Computed values

Within r2SCAN, MgAl₂O₄ spinel (uniaxially strained by +1.6% along [110]) is found to have a lowest q = 0 optical phonon frequency ν_opt (minus sign if imaginary) of 264.6 1/cm, a lattice thermal conductivity at 300 K, averaged over x, y and z of 35.08 W/m-K and a directionally averaged lattice thermal conductivity at 300 K without isotope scattering of 35.52 W/m-K. Experimentally, unstrained MgAl2O4 (spinel, Fd-3m) has a thermal conductivity of 14.6 W/(m K) (300 K). Within rVV10, Ag₂BrICl₂ (space group P1) is found to have a V/N of 28.0 Å^3/atom. Mg₄ZnCdO₆ (space group C2/m) was studied in MACE-MPA-0 (machine-learned potential), where its V/N equals 10.4 Å^3/atom. Rb₂HOCl (space group P2₁/m) was studied in SevenNet-0 (machine-learned potential), where its E_f equals -1.61 eV/atom. Within r2SCAN+D3(BJ)-ATM, Cs₂AgBiCl₆ double perovskite (space group Fm-3m) is found to have a one-third of the trace of the high-frequency dielectric tensor of 3.834, a direction-averaged n(0) of 1.958 and a refractive index difference ne − no of 0.000. Within r2SCAN, ordered Ba₀.₅Ca₀.₅Te (space group P4/mmm) is found to have an ω_max(Γ) of the simulation cell of 134.1 1/cm. BaMnGe (space group P4/nmm) (under an applied pressure of 2 GPa) was studied in PBEsol+DMFT, where its largest screened d-shell local moment in the paramagnetic phase equals 2.564 μ_B and its maximum short-time (τ = 0) d-shell moment equals 3.004 μ_B. Within r2SCAN, Cu2GeS2Te (space group Imm2) (-2% uniaxial strain along [010]) is found to have a lowest q = 0 optical phonon frequency ν_opt (minus sign if imaginary) of 67.27 1/cm. Within BLYP, CuMnAs (space group P4/nmm) (-2% (001) biaxial strain) (remark: not the ground state) is found to have a magnetization M of 0.82 μB/atom. Within r2SCAN, RbVCl6 (space group R-3) is found to have a V/N of 26.4 Å^3/atom. RhAu (space group I4₁/amd) was studied in HISS, where its theoretical Eg equals 0.00 eV. AlInAsBi (space group Pmm2) (on the lattice of AlInSbBi) was studied in HSE06, where its theoretical Eg equals 0.00 eV. Within r2SCAN, Y₃CoAl₃Si₂ (space group P-62m) is found to have a V/N of 18.8 Å^3/atom. Within vdW-DF-cx, SO₂Cl₂ (space group Fdd2) (under an applied pressure of 2 GPa) (remark: without LO-TO splitting) is found to have a highest phonon wavenumber at q = 0 (without LO–TO splitting) of 1331 1/cm. SrMg₂InGe (space group I4mm) was studied in PBEsol, where its E_f equals -0.41 eV/atom. Within PBEsol+SOC, Ni₃Co₄Ge₂ (space group P-3m1) is found to have a magnetization M of 0.50 μB/atom. PtNi₅ (space group P-6m2) (+1.5% (0001) biaxial strain) was studied in MEAM (force field), where its strain-induced change in total energy equals 6.464 meV per atom and its average in-plane normal stress (+ tensile, − compressive) equals 5.579 GPa. Within HSE06, AuSiAs (space group R3m) (uniaxially strained by +3% along [11-20]) is found to have a theoretical smallest direct gap of 1.883 eV. Within HSE06, Ti6Mn3TlSn2 (space group Cmmm) is found to have a lowest q = 0 optical phonon frequency ν_opt (minus sign if imaginary) of 77.73 1/cm. SrPd3Au2 (space group P6/mmm) was studied in PET-OMat-S (machine-learned potential), where its bulk modulus K equals 99 GPa. MgSe (space group F-43m) (constrained to the MgPo lattice) was studied in r2SCAN, where its average nearest-neighbor distance ⟨dNN⟩ equals 2.883 Å and its mean bond length between the Se site and its 4 nearest neighbours equals 2.883 Å. Within PBEsol, ScAg2Si2 (space group I4/mmm) is found to have an E_f of -0.32 eV/atom. GeSi₂ (space group P-3m1) (-1.5% (0001) biaxial strain) was studied in r2SCAN, where its lattice parameter a equals 3.838 Å, its lattice parameter c equals 9.588 Å, its theoretical density equals 3.498 g/cc, its average nearest-neighbor distance ⟨dNN⟩ equals 2.352 Å, its shortest Ge nearest-neighbour distance equals 2.367 Å and its longest center-to-vertex distance in the Ge coordination polyhedron equals 2.401 Å. Na₂HfI₆ (space group R-3) was studied in PET-OMat-S+D3(BJ) (machine-learned potential) (remark: without LO-TO splitting), where its highest phonon wavenumber at q = 0 (without LO–TO splitting) equals 167 1/cm.